* epsilon-indium sulphide, (0001) biaxial strain, ε = +2.4%: GGA-PBE strain energy E_s 10.63 meV atom⁻¹, average in-plane normal stress (+ tensile, − compressive) 3.048 GPa